We ran DFT-r2SCAN on N vacancy close to the Al<sub>0.25</sub>Ga<sub>0.75</sub>N(0001)/Al<sub>2</sub>O<sub>3</sub> interface (0.9 Å into the Al0.25Ga0.75N from interface 2, the N face, (000-1), of Al0.25Ga0.75N against Al2O3, at a site bonded to 1 Al + 3 Ga, Fermi level at the VBM of Al0.25Ga0.75N, against N2 molecules) (remark: one site in one model; the defect moves or rebonds away from this site; includes a wider rearrangement of the stack; not converged with the cell's size; not checked against measurements) and found that its E<sub>form</sub>(q = +3) is -0.44 eV.

When the gas-phase dissociative ionization e⁻ + AsMe2(OtBu) → AsMe2⁺ + OtBu + 2 e⁻ is calculated with r²SCAN-D4//ωB97X-D3(BJ) (remark: not checked against measurements), the thermochemical threshold E<sub>th</sub>(0 K) is 10.87 eV.

We ran PBEsol on HSE06 geometries on a Li<sub>Al</sub> center in w-AlN (charge 0, spin 1, about Cs symmetry, nucleus: Li with 4 N at 1.90 to 2.29 Å, part of the defect, 2.2 Å from the atom with the most spin) and found that its a<sub>iso</sub>(⁷Li) is -5.35 MHz, its ⁷Li dipolar hyperfine coupling T (A∥ = a<sub>iso</sub> + 2T) is -0.80 MHz, its nuclear quadrupole coupling constant of lithium-7 is 0.34 MHz and its site spin magnetisation (Voronoi-cell integration) is 0.057 electrons.

We ran r²SCAN ΔSCF on r²SCAN+rVV10 geometries on an O atom (bonded to O, and to Si of the surface) of intact adsorbed O3 on dehydrated amorphous SiO<sub>2</sub> surface exposing strained silicon atoms and bearing 1.4 free OH groups per square nanometer (adsorbed at an areal density of 0.69/nm²) (remark: not checked against measurements; one small patch, and a learned potential made the glass; the surface is metastable, as it has a lower form) and found that its initial-state component of the O 1s binding-energy shift with respect to O bonded to one other O in the free O<sub>3</sub> molecule is -0.32 eV.

We ran harmonic transition-state theory on rev-vdW-DF2 on the reaction Ir(C2H4)2(Cp)* + H* → Ir(C2H4)2* + CpH* on Ir(100) (remark: this method missed its lab check on barriers; only an estimate, as no saddle converged) and found that its log10 of the forward rate constant in s⁻¹ at 200 °C, per site at unit coverages is 7.9, its log10 of the forward rate constant in s⁻¹ at 300 °C, per site at unit coverages is 8.6 and its log10 of the forward rate constant in s⁻¹ at 400 °C, per site at unit coverages is 9.1.

When an ordered alloy formed by replacing 1 out of every 16 Ge atoms with Ga in Ge in Fd-3m (electrically neutral F-43m cell of Ge<sub>15</sub>Ga, shear loading along [11-2] on (111), fully relaxed apart from the imposed shear) is calculated with DFT-r2SCAN, the energy increase ΔE relative to the unsheared crystal at 1.4% shear strain is 0.5 meV per atom, the energy increase ΔE relative to the unsheared crystal at 3.5% shear strain is 3.1 meV per atom, the energy increase ΔE relative to the unsheared crystal at 7% shear strain is 12.2 meV per atom, the energy increase ΔE relative to the unsheared crystal at 10.5% shear strain is 27.0 meV per atom, the energy increase ΔE relative to the unsheared crystal at 14% shear strain is 47.1 meV per atom and the energy increase ΔE relative to the unsheared crystal at 17.5% shear strain is 71.9 meV per atom.

When a Be<sub>O</sub> center in tetragonal IrO<sub>2</sub> in P4<sub>2</sub>/mnm (chemical potentials bounded by the elemental phases or spontaneous vacancy formation, competing compounds not considered) is calculated with PBEsol on r²SCAN geometries (remark: not checked against measurements), the Be impurity formation energy in the Ir-rich limit, referenced to bulk Be is 0.73 eV and the Be impurity formation energy in the O-rich limit, referenced to bulk Be is 2.06 eV.

We ran LAK on r²SCAN geometries on an O atom (bonded to 3 Ga; 2.96 Å from the defect) at an O vacancy holding two H (charge +2; as one H on metal and a hydroxyl; the missing O was bonded to 2 Ga and 1 Zn; nearest metals Ga at 1.8 Å, Ga at 1.9 Å, Zn at 3.2 Å, Ga at 3.4 Å and Ga at 3.5 Å) in amorphous gallium zinc oxide with an atomic Ga:Zn ratio of 2:1 (remark: such values missed their lab check; a learned potential made the glass) and found that its ¹⁷O quadrupole coupling constant (C_Q) is 4.26 MHz.

When RhCl(CO)2 adsorbed on Rh(211) precovered with 11.2 H per nm² (1.07 nm² cell) is calculated with r²SCAN+rVV10//rev-vdW-DF2 (remark: the same calculation in rev-vdW-DF2 missed its lab check on clean surfaces; an adsorbed state may be short-lived; it may split as it lands; the slab's lower magnetic state isn't used), the change in adsorbate binding energy from the clean surface (positive = weakened, negative = strengthened) is 0.69 eV.

When the aqueous cleavage of the Si-N bond of Si(NHSiH3)(NH2)2-NH2 (a cluster model of silicon nitride) by water (helped by NH3) (3 further explicit waters, etchant at 1 mol/L, associative path) is calculated with LC-ωPBE-D3(BJ)/SMD//B3LYP-D4 (remark: this method missed its lab check), the Gibbs free energy change from the isolated reactants to transition state 3 (silicon–nitrogen bond scission) at 25 °C is 4.7 kJ mol⁻¹ and the free energy of the product complex with respect to the isolated reactants at 25 °C is -43.5 kJ mol⁻¹.

When Ni on Y's site in cubic Y2O3 in Ia-3 (on the Y site with 6 O neighbours at a mean 2.28 Å, net spin 1 μB at charge 0 and 2 μB at charge -1) is calculated with HISS (remark: such barriers missed their lab check, and real ones can be far lower), the classical activation energy for electron capture at charge 0, from the CC diagram is 1.49 eV and the Marcus activation energy for electron capture by the defect in charge state 0 is 2.08 eV.

When the gas-phase protolysis AlF2I + HI → AlFI2 + HF is calculated with transition-state theory with Eckart tunneling on ωB97M-V//ωB97X-D3(BJ) (remark: this method missed its lab check on rates), the base-10 logarithm of the limiting high-pressure rate constant k<sub>∞</sub> in cm³ molecule⁻¹ s⁻¹ at 100 °C is -14.9, the base-10 logarithm of the limiting high-pressure rate constant k<sub>∞</sub> in cm³ molecule⁻¹ s⁻¹ at 200 °C is -14.0, the base-10 logarithm of the limiting high-pressure rate constant k<sub>∞</sub> in cm³ molecule⁻¹ s⁻¹ at 300 °C is -13.7 and the base-10 logarithm of the limiting high-pressure rate constant k<sub>∞</sub> in cm³ molecule⁻¹ s⁻¹ at 400 °C is -13.5.